Computed values

When As substituting for Ge (site 3 of 3) in Ge3Si5 (R3m) (1 in 12) is calculated with PET-MAD-S 1.6 (machine-learned potential), the substitution energy E_sub is 0.2 eV.
When Zn substituting for Pt in ZrPtSi2 (Pmn21) (1 in 8) is calculated with PET-OMAD-S (machine-learned potential), the substitution energy E_sub is 1.9 eV.
When Sn substituting for Ga in In3GaAs4 (P-43m) (1 in 4) is calculated with DFT (LDA) (remark: doubtful: it includes the strain energy of another functional's geometry), the substitution energy E_sub is 0.9 eV.
When a substitutional magnesium impurity at the indium site (next to 1 P and 3 Sb) in trigonal In₃PSb₂ (P3m1) (substituted fraction x = 1/12) is calculated with PET-MAD-S 1.6 (machine-learned potential), the substitution energy E_sub is -0.1 eV.
We ran PW91 on a substitutional bismuth impurity at the silicon site (site 1 of 3) in moissanite-6H (silicon carbide) (substituted fraction x = 1/24) (remark: doubtful: it includes the strain energy of another functional's geometry) and found that its substitution energy E_sub is 6.5 eV.
When a substitutional gallium impurity at the germanium site (site 6 of 7) in rhombohedral SnGe₇ (R3m) (substituted fraction x = 1/28) is calculated with PET-OMAD-S (machine-learned potential), the substitution energy E_sub is -0.1 eV.
When a substitutional mercury impurity at the aluminum site (next to 8 Al, 1 Nb and 3 Ta) in monoclinic Al₆NbTa (C2/m) (substituted fraction x = 1/18) is calculated with DFT-PBEsol, the substitution energy E_sub is 1.0 eV.
When a substitutional bismuth impurity at the tellurium site (site 3 of 3) in trigonal Mo₂STe₃ (P3m1) (substituted fraction x = 1/12) is calculated with rVV10, the substitution energy E_sub is 0.9 eV.
We ran DFT-PBEsol on a substitutional cadmium impurity in face-centered tetragonal indium (substituted fraction x = 1/27) and found that its substitution energy E_sub is 0.1 eV.
When a substitutional mercury impurity at the sodium site in ilmenite sodium bismuthate (R-3) (substituted fraction x = 1/6) is calculated with DFT-PBE, the substitution energy E_sub is 2.6 eV.
When a substitutional phosphorus impurity at the sulfur site (next to 3 Zr) in trigonal TiZrS₄ (P-3m1) (substituted fraction x = 1/16) is calculated with DFT (LDA) (remark: doubtful: it includes the strain energy of another functional's geometry), the substitution energy E_sub is 2.4 eV.
When O substituting for As (8-fold site) in RbZn4As3 (P4/mmm) (1 in 12) is calculated with DFT (r2SCAN) (remark: doubtful), the substitution energy E_sub is -1.0 eV.